First-principles data

When BeGeP2 [I-42d] (temperature: 300) is calculated with Boltzmann equation in PET-MAD, on a structure that the potential relaxed and DFT didn't, the average κ_L at 300 K (MLIP, BTE) is 61.95 W/(m·K), the lattice contribution to the thermal conductivity at 300 K, maximum over all directions (Boltzmann transport, machine-learnt potential) is 62.46 W/(m·K), the κ_L along the lowest-κ direction at 300 K (MLIP, BTE) is 60.93 W/(m·K), the max/min LTC anisotropy at 300 K (MLIP-BTE) is 1.03, the isotropic average of κ_l at 300 K in the absence of isotopic disorder (MLFF-based Boltzmann transport calculation) is 72.85 W/(m·K) and the average fractional linewidth Γ/ω at T = 300 K from the phonon BTE with an ML potential is 0.24 %.